{"formula": "SnGe3Te4", "sg": "Pm-3m", "xc": "revPBE0", "remark": "doubtful: the cell and its end members may not have kept one structure", "ΔH_mix relative to SnTe (Fm-3m) and GeTe (Fm-3m) [meV atom⁻¹]": 26.16}
{"formula": "SnGeTe2", "sg": "P4/mmm, #123", "xc": "revPBE0", "remark": "doubtful: the cell and its end members may not have kept one structure", "ΔH_mix relative to SnTe (Fm-3m) and GeTe (Fm-3m) [meV atom⁻¹]": 32.37}